{"formula": "SeO2", "sg": "#26", "case": "lead at the selenium position (Pb_{Se}) (site 2 of 2), 6.25% Pb doping", "xc": "rVV10", "average bond length at the dopant site (3 nearest neighbors) [Å]": 2.214, "ΔV/V (per-atom volumes) [%]": 2.675}
{"formula": "MnFe8Pd3", "sg": "#47", "xc": "HSE06", "net magnetic moment μ [μ_B/atom]": 2.48}